First-principles data

Q: What does r2SCAN on HSE06 geometries give for the complex formed by Cl incorporated on the C sublattice and vanadium incorporated on the Si sublattice in 4H-SiC (4H polytype, charge +3, spin 1/2, on the quasi-cubic site of C and the quasi-cubic site of Si, about Cs symmetry, nucleus: C with 3 Si at 1.87 to 1.92 Å and 1 V at 1.88 Å, 1.88 Å from the atom with the most spin) (remark: in a test radical the isotropic part was over 25% off the all-electron value)?
A: The carbon-13 contact hyperfine coupling is -18.6 MHz and the dipolar ¹³C hyperfine coupling constant T (A∥ = a_iso + 2T) is -1.95 MHz.